monoclinic Hf5TiSi6 [C2, #5]; LAK (remark: doubtful: it includes the strain energy of another functional's geometry); ΔH_mix relative to TiSi (Cmcm) and HfSi (Cmcm) 11.98 meV per atom